Computed values

At the MS-B86bl level, Fe₃As (Pm3̄m) (remark: doubtful: it includes the strain energy of another functional's geometry) shows a formation enthalpy of -0.1 eV/atom.
According to LDA, RhHfSi (Pnma) has a theoretical Eg of 0.0 eV.
According to PBEsol, an Au dopant on a Zn site in ZnCd₃S₃Te (P3m1) (on 1 of 4 sublattice sites) (remark: doubtful: the moment doesn't fit the electron count, so bands are partly filled on this k-mesh) has a net spin magnetisation per cell of 0.545 μB and a highest spin magnetic moment among all atomic sites of 0.093 μB.
At the HSE06 level, ScLu₂Mg₃N₃O₃ (C2/m) shows a VRH shear modulus G of 135.4 GPa, an isotropic Young's modulus in the Voigt–Reuss–Hill (VRH) scheme of 322.9 GPa, an energy relative to the composition-weighted average of MgScNO and MgLuNO in their P4/mmm forms of 9.638 meV/atom, a Poisson's ratio (Voigt–Reuss–Hill average) of 0.193, a longitudinal sound velocity vl (polycrystalline) of 7.268 km/s and a transverse elastic wave velocity in the polycrystal of 4.484 km/s.
At the MS-B86bl level, an Os dopant on a Fe site in Ga₃Co₄Fe (P4/mmm) (on 1 of 4 sublattice sites) (remark: doubtful) shows a net spin magnetisation per cell of 23.84 μB.
According to PBEsol, a C dopant on an O site (next to 2 Sb) in AlBa₃Sb₂O₉ (P3̄m1) (on 1 of 18 sublattice sites) has a substitutional energy of 7.0 eV.
According to PBEsol, Sn₂Pb₂SeTe₃ (Cm) has an a-axis lattice constant of 7.696 Å, a length of lattice vector b of 4.440 Å, a c-axis length of 14.73 Å, a ρ_calc of 7.461 g cm⁻³, an average nearest-neighbour interatomic distance of 3.087 Å and a Te–neighbour distance averaged over the 6 closest atoms of 3.176 Å.
At the HSE06 level, RuMo₂V₃ (110) (P4/mmm) (thickness t = 4.3 Å) shows a vacuum work function of 4.5 eV.
At the PBEsol level, P substituting for N in Hf3AuN (R-3m) (1 in 7) shows a mean density of states in a window of roughly ±0.4 eV centred on EF of 0.554 states/eV per atom.
According to r²SCAN, AlGaSc₂N₄ (P1) has a mean atomic volume of 10 Å³ per atom.
At the PBEsol level, AlMo₂WN₄ (P3m1) shows a mean density of states in a window of roughly ±0.2 eV centred on EF of 0.603 states/eV per atom.
According to WC, Ge substituting for Si in SrCu3Si2 (P63/mmc) (1 in 12) (remark: doubtful: it includes the strain energy of another functional's geometry) has a substitutional energy of 0.0 eV.
At the PET-OMat-S (machine-learned potential) level, a Hf dopant on a Ta site (14-fold site) in Al₃Ta₅ (Fmmm) (on 1 of 20 sublattice sites) shows a substitutional energy of 0.2 eV.
According to LC-ωPBE, the neutral Ag self-interstitial in RuAgKF₆ (P312) (27-atom simulation cell) (remark: doubtful) has a theoretical maximum bandgap in the neighbourhood of the Fermi energy of 3.543 eV.
At the HSE06 level, a Sb dopant on a Zn site (site 2 of 3) in 6H-ZnS (on 1 of 18 sublattice sites) shows an a-axis lattice constant of 3.867 Å, a c-axis length of 19.06 Å, an average distance from the dopant site to its 4 nearest neighbors of 2.760 Å and a change in cell volume per atom of 3.052 %.
According to PBEsol+SOC, Al₅NiRh₆ (010) (Cmmm) (thickness t = 6.3 Å) has a mean density of states in a window of roughly ±0.2 eV centred on EF of 0.796 states/eV per atom, a highest spin magnetic moment among all atomic sites of 0.550 μB and a maximum absolute m_orb over all atomic sites of 0.056 μB.